We ran r2SCAN+SOC on holes in In7RhGeO8 (space group F-43m) (remark: The undoped crystal's own electrons and holes change the coefficient by 10 μV/K or more up to 10¹⁹ per cm³ at 900 K, and the second set's often at heavier doping and lower temperature too. Those values hang on the gap, and on giving electrons and holes the same relaxation time. r2SCAN usually makes a gap too narrow. HSE06 gives these bands a gap of 1.66 eV; The holes are so heavy that they may hop rather than move in bands, which the calculation assumes) and found that its thermopower at 300 K for a doping level of 1e+18 cm⁻³ is 854 μV/K, its thermopower at 300 K for a doping level of 1e+19 cm⁻³ is 656 μV/K, its thermopower at 300 K for a doping level of 1e+20 cm⁻³ is 458 μV/K and its thermopower at 300 K for a doping level of 1e+21 cm⁻³ is 258 μV/K.
We ran HSE06+SOC on p-type conduction in rock-salt LaAs and found that its thermopower at 600 K for a doping level of 1e+18 cm⁻³ is -45 μV/K, its thermopower at 600 K for a doping level of 1e+19 cm⁻³ is -37 μV/K, its thermopower at 600 K for a doping level of 1e+20 cm⁻³ is 42 μV/K and its thermopower at 600 K for a doping level of 1e+21 cm⁻³ is 80 μV/K.